Relaxed structures from a DFT study of a Si vacancy near the interface of Al2O3 on 4H-SiC(0001)

They can include metastable forms and reference structures, such as a clean host or a free molecule. Learned potentials proposed many of the starting structures, and made any amorphous part.

A periodic cell (Al50C75H4O81Si74), relaxed in r2SCAN:
284
Lattice="11.0974 0 0 -0.4268 11.0892 0 0.2194 0.2714 24.2736" pbc="T T T"
C 8.174 0.788 0.115
C 10.324 3.071 0.217
C 7.31 3.737 0.205
C 4.275 4.431 0.17
C 6.479 6.646 0.217
C 0.435 8.198 0.204
C 5.58 9.619 0.172
C 0.055 0.081 0.288
C 5.169 1.509 0.307
C 3.425 7.505 0.274
C 8.673 8.904 0.255
C 2.584 10.468 0.281
C 2.209 2.328 0.375
C 1.288 5.228 0.375
C 9.456 5.97 0.422
Si 6.48 0.257 0.794
Si 8.604 2.512 0.783
Si 5.602 3.263 0.833
Si 4.735 6.181 0.761
Si 6.886 8.391 0.782
Si 8.998 10.674 0.847
Si 0.455 1.831 0.881
Si 7.726 5.439 0.894
Si 1.7 7.008 0.866
Si 3.92 9.199 0.896
Si 0.871 9.887 0.881
Si 3.488 1.064 0.979
Si 2.634 4.047 1
Si 10.701 4.731 1.049
Si 9.911 7.69 0.982
C 6.468 0.291 2.714
C 8.601 2.516 2.715
C 5.598 3.264 2.74
C 4.733 6.218 2.704
C 6.905 8.43 2.703
C 9.026 10.661 2.745
C 3.472 1.051 2.824
C 0.491 1.796 2.777
C 2.616 4.018 2.847
C 7.729 5.462 2.781
C 1.75 6.961 2.776
C 9.883 7.699 2.836
C 3.89 9.197 2.771
C 0.916 9.917 2.776
C 10.716 4.735 2.881
Si 6.892 2.026 3.348
Si 1.755 0.551 3.418
Si 9.868 1.296 3.389
Si 3.911 2.781 3.433
Si 8.994 4.228 3.428
Si 6.015 4.989 3.385
Si 3.046 5.752 3.417
Si 8.161 7.195 3.393
Si 5.184 7.941 3.354
Si 2.191 8.685 3.412
Si 10.3 9.434 3.415
Si 7.32 10.157 3.36
Si 4.344 10.902 3.408
Si 0.909 3.505 3.46
Si 0.06 6.472 3.461
C 6.886 2.038 5.247
C 1.761 0.549 5.308
C 9.87 1.297 5.291
C 3.901 2.768 5.318
C 0.911 3.505 5.336
C 9.006 4.242 5.316
C 6.017 4.992 5.287
C 3.046 5.736 5.312
C 0.06 6.468 5.338
C 8.166 7.2 5.282
C 5.181 7.943 5.269
C 2.194 8.682 5.315
C 10.303 9.433 5.304
C 7.32 10.159 5.253
C 4.331 10.901 5.296
Si 6.472 0.296 5.89
Si 3.472 1.037 5.931
Si 0.48 1.778 5.939
Si 8.577 2.517 5.925
Si 5.614 3.259 5.918
Si 2.622 4.004 5.941
Si 10.719 4.737 5.948
Si 7.725 5.485 5.923
Si 4.751 6.226 5.931
Si 9.867 7.706 5.931
Si 6.88 8.453 5.897
Si 3.929 9.182 5.937
Si 0.913 9.914 5.94
Si 9.015 10.66 5.915
Si 1.768 6.958 5.955
C 6.51 0.439 7.704
C 7.002 8.341 7.728
C 3.463 1.036 7.815
C 0.484 1.777 7.824
C 8.58 2.527 7.814
C 5.612 3.26 7.808
C 2.617 3.997 7.827
C 10.717 4.735 7.829
C 7.733 5.49 7.807
C 4.745 6.216 7.823
C 1.757 6.938 7.836
C 9.874 7.704 7.809
C 3.733 9.12 7.809
C 0.908 9.903 7.824
C 9.022 10.663 7.8
Si 8.142 0.77 8.44
Si 5.177 1.5 8.429
Si 10.286 3.002 8.444
Si 9.437 5.988 8.45
Si 10.724 11.138 8.444
Si 2.194 2.272 8.454
Si 7.308 3.769 8.46
Si 4.325 4.486 8.451
Si 1.328 5.214 8.467
Si 6.437 6.726 8.475
Si 3.469 7.429 8.499
Si 0.481 8.176 8.464
Si 8.577 8.954 8.452
Si 2.614 10.424 8.495
C 8.1 0.767 10.335
C 5.161 1.538 10.298
C 10.259 2.978 10.325
C 4.319 4.476 10.345
C 9.449 5.994 10.321
C 8.559 8.932 10.327
C 10.709 11.114 10.325
C 2.188 2.272 10.365
C 7.312 3.785 10.373
C 1.317 5.191 10.368
C 6.455 6.685 10.354
C 3.432 7.414 10.38
C 0.474 8.156 10.357
C 2.584 10.418 10.384
C 5.531 9.615 10.586
Si 0.463 1.756 10.913
Si 8.539 2.489 10.901
Si 5.612 3.253 10.928
Si 10.682 4.718 10.948
Si 8.977 10.65 10.919
Si 6.38 0.282 10.972
Si 3.475 1.057 10.973
Si 2.615 3.994 10.958
Si 7.783 5.524 11.042
Si 4.753 6.204 10.969
Si 1.73 6.9 10.986
Si 9.847 7.716 10.968
Si 6.862 8.396 11.01
Si 3.829 9.137 10.991
Si 0.881 9.881 10.966
H 0.494 1.711 12.388
O 10.591 4.667 12.533
H 4.729 6.171 12.46
O 6.153 0.334 12.616
O 3.616 1.152 12.649
O 8.416 2.438 12.562
O 5.596 3.187 12.6
O 2.762 4.014 12.638
O 1.807 6.854 12.649
O 9.749 7.888 12.623
O 6.928 8.239 12.61
O 0.848 9.689 12.61
O 9.063 10.739 12.553
O 8.024 5.665 12.678
O 3.646 9.219 12.657
Al 4.219 10.817 13.486
Al 3.995 2.905 13.575
Al 8.139 7.418 13.577
Al 9.335 4.142 13.653
Al 2.01 8.497 13.677
Al 10.176 9.447 13.694
Al 9.556 1.063 13.754
Al 6.895 2.374 13.763
Al 2.538 5.439 13.932
O 10.305 2.645 14.136
O 10.48 11.144 14.414
O 7.95 1.035 14.607
O 5.133 1.961 14.647
O 7.727 3.778 14.601
O 8.71 8.911 14.624
O 2.704 10.187 14.626
O 3.925 4.407 14.732
O 2.873 7.1 14.734
O 0.471 8.763 14.783
O 2.03 1.725 14.873
Al 1.093 11.097 14.879
O 1.252 4.578 14.963
O 9.75 5.26 15.047
Al 0.688 2.834 15.05
O 5.147 10.459 15.137
O 7.613 6.829 15.248
Al 7.927 5.145 15.737
Al 6.678 11.184 15.779
Al 0.124 5.517 15.98
Al 3.818 9.631 16.078
Al 8.145 8.394 16.225
Al 4.737 1.395 16.256
Al 4.437 4.414 16.417
Al 2.839 7.179 16.491
O 10.949 2.408 16.631
O 0.974 6.904 16.643
Al 0.371 8.632 16.605
O 0.585 10.701 16.619
O 6.23 4.399 16.761
O 4.529 8.016 16.828
O 6.397 1.388 16.898
O 2.309 8.9 16.859
O 7.364 10.021 16.899
O 3.473 11.138 17.041
O 4.052 2.795 17.14
O 9.701 8.47 17.157
O 8.882 5.075 17.319
O 3.252 5.55 17.269
Al 0.227 0.964 17.562
O 0.336 4.72 17.637
Al 6.845 2.958 17.691
O 7.289 7.455 17.72
Al 10.03 3.584 17.751
Al 1.915 10.463 17.862
O 8.524 2.635 18.087
Al 5.625 7.787 18.206
O 1.839 1.124 18.379
Al 1.87 5.189 18.408
Al 8.643 6.488 18.362
O 9.652 11.236 18.541
Al 3.277 2.135 18.581
O 0.578 9.084 18.619
Al 7.12 10.32 18.683
O 5.54 9.492 18.887
Al 9.898 9.085 18.979
O 10.628 2.628 19.232
O 2.377 3.578 19.202
Al 9.146 1.473 19.4
O 6.159 3.466 19.356
O 9.824 7.247 19.423
O 2.686 10.021 19.361
O 4.598 1.2 19.476
O 5.358 6.465 19.513
O 7.366 0.819 19.556
O 8.184 9.306 19.611
O 1.69 6.452 19.681
Al 4.305 10.482 19.669
O 8.134 5.516 19.766
Al 1.781 8.431 19.829
Al 6.473 5.122 19.94
Al 1.012 2.847 20.105
Al 5.921 2.052 20.451
O 3.385 8.141 20.596
Al 9.435 6.291 20.923
O 10.207 9.709 20.942
O 1.519 1.376 21.036
Al 4.425 6.899 21.056
O 9.62 1.169 21.2
O 0.681 4.188 21.184
Al 1.508 5.821 21.425
Al 8.52 9.19 21.406
O 4.518 10.337 21.433
Al 11.158 0.269 21.484
O 1.368 9.092 21.519
O 4.425 2.564 21.602
O 3.422 5.478 21.597
O 11.024 6.848 21.736
O 8.285 7.4 21.713
O 7.207 2.344 21.788
O 6.446 5.149 21.779
O 5.73 7.885 21.85
O 9.253 4.693 22.014
Al 3.029 9.339 22.035
O 7.274 10.365 21.966
Al 2.985 1.447 22.121
Al 8.263 0.948 22.377
Al 7.66 3.961 22.514
Al -0.001 8.525 22.528
Al 5.757 9.604 22.48
Al 3.939 4.071 22.611
Al 6.884 6.788 22.564
Al 10.849 4.205 22.731
O 2.759 10.965 23.03
O 0.4 0.357 23.138
O 3.519 8.044 23.119
O 9.373 9.152 23.113
O 2.603 2.823 23.173
O 1.233 5.26 23.218
H 5.36 1.772 23.487
H 9.729 6.288 23.608

A periodic cell (Al50C75H4O81Si74, charge +1, net moment 1 μB), relaxed in r2SCAN:
284
Lattice="11.0974 0 0 -0.4268 11.0892 0 0.2194 0.2714 24.2736" pbc="T T T"
C 8.169 0.786 0.113
C 10.318 3.068 0.214
C 7.305 3.735 0.204
C 4.271 4.43 0.167
C 6.474 6.646 0.215
C 0.427 8.197 0.199
C 5.576 9.619 0.17
C 0.047 0.08 0.281
C 5.165 1.508 0.304
C 3.418 7.507 0.268
C 8.667 8.902 0.253
C 2.577 10.47 0.271
C 2.204 2.328 0.366
C 1.281 5.224 0.366
C 9.45 5.968 0.42
Si 6.477 0.255 0.789
Si 8.599 2.51 0.779
Si 5.6 3.261 0.83
Si 4.731 6.178 0.755
Si 6.881 8.389 0.778
Si 8.99 10.672 0.847
Si 0.451 1.831 0.877
Si 7.72 5.437 0.89
Si 1.694 7.006 0.858
Si 3.915 9.199 0.89
Si 0.866 9.885 0.875
Si 3.483 1.064 0.972
Si 2.631 4.045 0.994
Si 10.695 4.728 1.045
Si 9.907 7.687 0.979
C 6.461 0.29 2.713
C 8.594 2.514 2.715
C 5.591 3.264 2.74
C 4.726 6.217 2.698
C 6.898 8.43 2.702
C 9.017 10.66 2.748
C 3.464 1.052 2.817
C 0.483 1.796 2.774
C 2.609 4.018 2.842
C 7.723 5.461 2.78
C 1.743 6.959 2.769
C 9.877 7.699 2.835
C 3.882 9.197 2.766
C 0.906 9.918 2.768
C 10.71 4.733 2.878
Si 6.887 2.025 3.346
Si 5.178 7.938 3.344
Si 1.749 0.551 3.412
Si 9.862 1.295 3.387
Si 3.905 2.781 3.429
Si 8.989 4.226 3.426
Si 6.01 4.987 3.381
Si 3.04 5.751 3.412
Si 8.156 7.193 3.389
Si 2.18 8.684 3.4
Si 10.293 9.433 3.412
Si 7.311 10.154 3.36
Si 4.335 10.905 3.396
Si 0.903 3.504 3.456
Si 0.054 6.469 3.457
C 1.753 0.551 5.303
C 9.862 1.295 5.291
C 6.878 2.038 5.254
C 3.894 2.772 5.314
C 0.905 3.505 5.333
C 9.002 4.239 5.315
C 6.012 4.993 5.284
C 3.04 5.737 5.308
C 0.056 6.467 5.335
C 8.162 7.196 5.282
C 5.171 7.94 5.257
C 2.182 8.682 5.296
C 10.293 9.434 5.303
C 7.306 10.157 5.263
C 4.318 10.904 5.283
Si 6.449 0.298 5.875
Si 3.461 1.043 5.925
Si 0.472 1.779 5.938
Si 8.572 2.517 5.926
Si 5.603 3.265 5.918
Si 2.613 4.008 5.94
Si 10.714 4.738 5.947
Si 7.721 5.479 5.923
Si 4.744 6.226 5.927
Si 1.763 6.962 5.949
Si 9.862 7.707 5.928
Si 6.866 8.44 5.884
Si 3.908 9.181 5.902
Si 0.906 9.915 5.934
Si 9.005 10.66 5.917
C 6.486 0.498 7.705
C 7.021 8.281 7.72
C 3.455 1.049 7.811
C 0.476 1.777 7.821
C 8.575 2.523 7.815
C 5.604 3.277 7.808
C 2.612 4.003 7.825
C 10.718 4.736 7.828
C 7.74 5.475 7.807
C 4.746 6.218 7.82
C 1.763 6.948 7.832
C 9.873 7.701 7.806
C 3.743 9.135 7.759
C 0.907 9.907 7.819
C 9.008 10.659 7.804
Si 5.149 1.544 8.442
Si 10.284 3.005 8.446
Si 10.722 11.138 8.446
Si 8.148 0.78 8.458
Si 2.183 2.28 8.455
Si 7.303 3.767 8.469
Si 4.315 4.496 8.456
Si 1.327 5.224 8.469
Si 9.438 5.986 8.455
Si 6.44 6.691 8.484
Si 3.478 7.441 8.486
Si 0.483 8.181 8.463
Si 8.584 8.948 8.465
Si 2.613 10.433 8.477
C 8.114 0.779 10.342
C 5.165 1.552 10.306
C 10.266 2.986 10.324
C 4.319 4.49 10.348
C 9.453 5.999 10.322
C 8.571 8.936 10.332
C 10.719 11.118 10.326
C 2.191 2.281 10.362
C 7.312 3.791 10.378
C 1.324 5.205 10.368
C 6.463 6.692 10.36
C 3.452 7.44 10.373
C 0.482 8.163 10.351
C 2.601 10.424 10.37
C 5.576 9.648 10.65
Si 0.469 1.763 10.916
Si 8.551 2.503 10.908
Si 5.609 3.27 10.946
Si 8.992 10.655 10.93
Si 6.403 0.326 11.01
Si 3.477 1.065 10.972
Si 2.616 4.003 10.964
Si 10.69 4.725 10.955
Si 4.759 6.216 10.975
Si 1.745 6.915 10.983
Si 9.862 7.716 10.975
Si 6.891 8.395 11.036
Si 3.841 9.157 11.005
Si 0.895 9.883 10.964
Si 7.791 5.526 11.052
H 0.501 1.718 12.39
O 10.588 4.666 12.535
H 4.732 6.188 12.464
O 6.181 0.422 12.649
O 3.611 1.154 12.641
O 8.423 2.442 12.563
O 5.583 3.197 12.612
O 2.758 4.021 12.641
O 1.828 6.872 12.642
O 9.764 7.886 12.625
O 6.943 8.232 12.629
O 0.872 9.686 12.604
O 9.066 10.738 12.559
O 8.03 5.664 12.683
O 3.69 9.258 12.661
Al 4.233 10.866 13.518
Al 3.974 2.898 13.591
Al 8.155 7.408 13.593
Al 6.891 2.338 13.748
Al 9.333 4.128 13.659
Al 2.018 8.505 13.689
Al 10.192 9.439 13.707
Al 9.57 1.055 13.771
Al 2.545 5.443 13.942
O 10.316 2.64 14.133
O 10.503 11.139 14.407
O 7.966 1.026 14.617
O 5.104 1.917 14.639
O 7.721 3.76 14.598
O 8.725 8.902 14.63
O 2.712 10.197 14.629
O 3.925 4.402 14.739
O 2.881 7.105 14.735
O 0.481 8.752 14.782
O 2.047 1.747 14.858
Al 1.112 11.119 14.887
O 1.253 4.588 14.961
O 9.747 5.249 15.048
Al 0.695 2.844 15.052
O 5.164 10.445 15.141
O 7.618 6.822 15.254
Al 7.918 5.131 15.737
Al 6.687 11.18 15.788
Al 0.121 5.521 15.982
Al 3.83 9.627 16.081
Al 8.15 8.389 16.231
Al 4.739 1.395 16.27
Al 4.44 4.418 16.423
Al 2.844 7.179 16.494
O 10.958 2.405 16.628
O 0.98 6.902 16.646
Al 0.38 8.631 16.607
O 0.596 10.711 16.618
O 6.234 4.399 16.757
O 4.533 8.013 16.829
O 6.403 1.391 16.895
O 2.315 8.901 16.858
O 7.372 10.018 16.907
O 3.483 11.133 17.045
O 4.058 2.798 17.145
O 9.709 8.469 17.154
O 8.878 5.064 17.319
O 3.255 5.551 17.27
Al 0.234 0.968 17.572
O 0.334 4.719 17.635
Al 6.853 2.958 17.688
Al 10.033 3.579 17.746
O 7.295 7.452 17.724
Al 1.921 10.465 17.863
O 8.53 2.626 18.084
Al 5.63 7.785 18.205
O 1.848 1.127 18.383
Al 1.868 5.191 18.404
Al 8.645 6.478 18.361
O 9.662 11.228 18.547
Al 3.282 2.142 18.588
O 0.581 9.085 18.617
Al 7.121 10.316 18.688
O 5.543 9.487 18.891
Al 9.899 9.081 18.97
O 10.635 2.617 19.224
O 2.379 3.583 19.204
Al 9.15 1.466 19.396
O 6.165 3.462 19.352
O 9.824 7.244 19.421
O 2.686 10.021 19.364
O 4.601 1.2 19.477
O 5.36 6.459 19.509
O 7.367 0.817 19.559
O 8.189 9.306 19.613
O 1.688 6.453 19.679
Al 4.306 10.481 19.665
O 8.136 5.51 19.769
Al 1.782 8.428 19.824
Al 6.475 5.117 19.936
Al 1.015 2.845 20.102
Al 5.93 2.047 20.444
O 3.387 8.139 20.593
Al 9.433 6.289 20.92
O 1.518 1.374 21.038
Al 4.425 6.893 21.044
O 10.209 9.699 20.959
O 9.621 1.166 21.198
O 0.677 4.185 21.181
Al 1.504 5.819 21.418
Al 8.516 9.187 21.403
O 4.514 10.339 21.433
Al 11.159 0.267 21.478
O 1.37 9.088 21.517
O 4.427 2.563 21.601
O 3.419 5.479 21.598
O 11.021 6.844 21.738
O 8.284 7.398 21.715
O 7.206 2.341 21.79
O 6.441 5.146 21.779
O 5.724 7.881 21.85
O 9.249 4.691 22.016
Al 3.029 9.337 22.024
O 7.271 10.362 21.967
Al 2.99 1.447 22.112
Al 8.262 0.945 22.369
Al 7.656 3.958 22.508
Al -0.01 8.529 22.511
Al 5.753 9.601 22.474
Al 3.94 4.07 22.602
Al 6.881 6.785 22.558
Al 10.844 4.199 22.723
O 2.752 10.965 23.029
O 0.386 0.358 23.138
O 3.515 8.05 23.12
O 9.363 9.151 23.119
O 2.602 2.821 23.17
O 1.228 5.255 23.217
H 5.358 1.772 23.483
H 9.723 6.288 23.606

A periodic cell (Al50C75H4O81Si74, charge -1, net moment 1 μB), relaxed in r2SCAN:
284
Lattice="11.0974 0 0 -0.4268 11.0892 0 0.2194 0.2714 24.2736" pbc="T T T"
C 8.17 0.787 0.117
C 10.32 3.07 0.218
C 7.306 3.736 0.207
C 4.271 4.43 0.17
C 6.476 6.646 0.218
C 0.43 8.197 0.203
C 5.577 9.618 0.173
C 0.049 0.081 0.289
C 5.166 1.508 0.308
C 3.422 7.504 0.272
C 8.669 8.903 0.258
C 2.579 10.467 0.279
C 2.204 2.327 0.374
C 1.284 5.227 0.374
C 9.452 5.97 0.422
Si 6.476 0.256 0.801
Si 8.599 2.512 0.789
Si 5.598 3.262 0.838
Si 4.731 6.18 0.765
Si 6.883 8.39 0.79
Si 0.45 1.831 0.885
Si 7.722 5.439 0.9
Si 1.696 7.007 0.867
Si 3.915 9.198 0.898
Si 0.864 9.888 0.882
Si 8.992 10.673 0.854
Si 3.483 1.063 0.979
Si 2.629 4.047 1.002
Si 9.907 7.69 0.988
Si 10.697 4.732 1.052
C 6.462 0.291 2.717
C 8.596 2.516 2.717
C 5.594 3.265 2.741
C 4.729 6.219 2.702
C 6.9 8.43 2.706
C 3.465 1.053 2.82
C 0.485 1.797 2.777
C 2.612 4.019 2.845
C 7.726 5.463 2.783
C 1.744 6.96 2.77
C 9.877 7.7 2.838
C 3.883 9.197 2.768
C 0.907 9.919 2.771
C 9.017 10.661 2.75
C 10.712 4.735 2.88
Si 1.75 0.551 3.42
Si 9.861 1.296 3.396
Si 6.887 2.027 3.356
Si 3.907 2.783 3.436
Si 8.99 4.229 3.435
Si 6.012 4.992 3.39
Si 3.042 5.755 3.42
Si 8.156 7.196 3.406
Si 5.179 7.942 3.36
Si 2.179 8.685 3.412
Si 10.293 9.434 3.422
Si 7.31 10.155 3.374
Si 4.336 10.903 3.41
Si 0.904 3.506 3.463
Si 0.056 6.473 3.465
C 1.756 0.551 5.306
C 9.865 1.296 5.294
C 6.881 2.039 5.253
C 3.898 2.773 5.316
C 0.908 3.506 5.335
C 9.003 4.242 5.318
C 6.015 4.996 5.288
C 3.043 5.74 5.31
C 0.056 6.469 5.338
C 8.158 7.204 5.289
C 5.173 7.946 5.264
C 2.183 8.684 5.295
C 10.295 9.435 5.307
C 7.306 10.158 5.269
C 4.322 10.904 5.29
Si 6.456 0.302 5.891
Si 3.469 1.042 5.933
Si 0.476 1.778 5.941
Si 8.575 2.519 5.932
Si 5.61 3.269 5.925
Si 2.619 4.01 5.944
Si 7.724 5.487 5.934
Si 4.75 6.234 5.936
Si 9.861 7.707 5.94
Si 6.868 8.444 5.925
Si 3.908 9.18 5.937
Si 0.909 9.913 5.942
Si 9.005 10.658 5.927
Si 10.716 4.741 5.952
Si 1.766 6.966 5.957
C 6.494 0.499 7.712
C 3.461 1.048 7.813
C 0.48 1.778 7.821
C 8.581 2.523 7.819
C 5.606 3.282 7.811
C 2.615 4.005 7.825
C 10.719 4.738 7.83
C 7.735 5.48 7.815
C 4.749 6.229 7.824
C 1.764 6.945 7.837
C 9.876 7.709 7.815
C 6.987 8.328 7.756
C 3.752 9.141 7.773
C 0.905 9.913 7.823
C 9.007 10.659 7.809
Si 5.164 1.541 8.439
Si 2.191 2.278 8.45
Si 10.287 3.007 8.44
Si 4.326 4.508 8.447
Si 10.72 11.134 8.441
Si 8.147 0.78 8.454
Si 7.312 3.774 8.46
Si 1.33 5.228 8.463
Si 9.438 5.991 8.451
Si 6.451 6.721 8.481
Si 3.484 7.467 8.477
Si 0.485 8.18 8.457
Si 8.567 8.94 8.463
Si 2.629 10.416 8.471
C 8.12 0.781 10.343
C 5.172 1.554 10.306
C 10.272 2.99 10.32
C 4.324 4.493 10.341
C 9.458 6 10.325
C 8.576 8.935 10.338
C 10.722 11.121 10.324
C 2.194 2.284 10.359
C 7.32 3.791 10.376
C 1.328 5.209 10.367
C 6.469 6.696 10.368
C 3.457 7.445 10.372
C 0.488 8.167 10.354
C 2.605 10.428 10.371
C 5.584 9.658 10.603
Si 0.472 1.764 10.906
Si 8.555 2.498 10.894
Si 5.614 3.269 10.926
Si 2.622 4.007 10.948
Si 8.992 10.652 10.917
Si 6.403 0.294 10.998
Si 3.484 1.065 10.958
Si 10.694 4.728 10.95
Si 7.79 5.531 11.045
Si 4.763 6.225 10.962
Si 1.757 6.923 10.972
Si 9.861 7.723 10.967
Si 6.862 8.428 11.031
Si 3.889 9.173 10.979
Si 0.905 9.891 10.954
H 0.501 1.719 12.383
O 10.599 4.652 12.535
H 4.719 6.181 12.456
O 3.616 1.164 12.639
O 8.44 2.442 12.559
O 5.593 3.214 12.601
O 2.766 4.024 12.633
O 1.833 6.871 12.641
O 9.776 7.879 12.628
O 6.96 8.216 12.63
O 0.868 9.704 12.606
O 9.078 10.732 12.556
O 6.203 0.494 12.665
O 8.048 5.64 12.687
O 3.67 9.263 12.658
Al 4.241 10.871 13.489
Al 4.008 2.92 13.558
Al 9.317 4.111 13.63
Al 8.166 7.394 13.577
Al 6.883 2.287 13.702
Al 2.047 8.519 13.654
Al 10.186 9.441 13.683
Al 9.569 1.051 13.758
Al 2.546 5.449 13.916
O 10.312 2.632 14.138
O 10.48 11.13 14.427
O 7.977 1.014 14.623
O 5.097 1.932 14.639
O 7.71 3.733 14.593
O 8.737 8.888 14.632
O 2.719 10.194 14.637
O 3.927 4.409 14.73
O 2.889 7.104 14.731
O 0.497 8.78 14.776
O 2.019 1.702 14.895
Al 1.094 11.073 14.874
Al 0.692 2.826 15.047
O 1.261 4.573 14.958
O 9.746 5.223 15.044
O 5.16 10.458 15.143
O 7.628 6.809 15.254
Al 7.926 5.111 15.714
Al 6.688 11.179 15.788
Al 0.123 5.506 15.963
Al 3.824 9.626 16.071
Al 8.153 8.378 16.221
Al 4.728 1.384 16.254
Al 4.432 4.407 16.412
Al 2.839 7.173 16.483
O 10.95 2.403 16.636
O 0.97 6.899 16.624
Al 0.376 8.629 16.591
O 0.586 10.68 16.624
O 6.22 4.393 16.762
O 4.533 8.01 16.828
O 6.39 1.384 16.897
O 2.315 8.89 16.867
O 7.369 10.011 16.906
O 4.046 2.788 17.139
O 3.479 11.125 17.054
O 9.707 8.463 17.158
O 8.869 5.054 17.315
O 3.247 5.546 17.268
Al 0.227 0.949 17.547
O 0.329 4.719 17.631
Al 6.842 2.953 17.681
Al 10.025 3.577 17.744
O 7.291 7.448 17.725
Al 1.917 10.452 17.864
O 8.518 2.622 18.082
Al 5.627 7.78 18.205
O 1.834 1.116 18.376
Al 1.863 5.184 18.402
Al 8.637 6.466 18.355
O 9.653 11.239 18.541
Al 3.271 2.128 18.578
O 0.58 9.072 18.627
Al 7.123 10.311 18.686
O 5.542 9.483 18.893
Al 9.9 9.062 18.975
O 10.612 2.641 19.242
O 2.368 3.572 19.198
Al 9.143 1.47 19.396
O 6.158 3.459 19.355
O 9.82 7.229 19.417
O 2.682 10.021 19.371
O 4.594 1.197 19.479
O 5.357 6.458 19.515
O 7.363 0.81 19.557
O 8.19 9.3 19.614
O 1.687 6.445 19.68
Al 4.304 10.478 19.667
O 8.13 5.502 19.766
Al 1.782 8.423 19.831
Al 6.469 5.113 19.941
Al 1.003 2.845 20.104
Al 5.919 2.047 20.45
O 3.388 8.136 20.592
Al 9.431 6.281 20.921
O 10.209 9.701 20.948
O 1.512 1.373 21.034
Al 4.426 6.895 21.059
O 9.614 1.162 21.198
O 0.679 4.185 21.186
Al 1.504 5.816 21.425
Al 8.52 9.185 21.409
O 4.519 10.332 21.432
Al 11.152 0.265 21.484
O 1.37 9.077 21.521
O 4.421 2.562 21.602
O 3.42 5.474 21.597
O 11.018 6.843 21.733
O 8.283 7.394 21.709
O 7.204 2.339 21.788
O 6.444 5.145 21.78
O 5.732 7.881 21.849
O 9.25 4.687 22.013
Al 3.028 9.337 22.033
O 7.272 10.36 21.965
Al 2.979 1.446 22.12
Al 8.26 0.943 22.38
Al 7.657 3.956 22.518
Al -0.005 8.521 22.53
Al 5.755 9.6 22.484
Al 3.935 4.068 22.615
Al 6.884 6.785 22.567
Al 10.846 4.203 22.735
O 2.752 10.964 23.024
O 0.387 0.358 23.137
O 3.521 8.041 23.115
O 9.367 9.146 23.115
O 2.597 2.822 23.17
O 1.23 5.259 23.217
H 5.359 1.771 23.488
H 9.724 6.289 23.608
